YLuAl2O6 (R32) by GGA-PBE (remark: doubtful: the cell and its end members may not have kept one structure) → energy of mixing from YAlO3 and LuAlO3 in the R-3c structure 2.035 meV/atom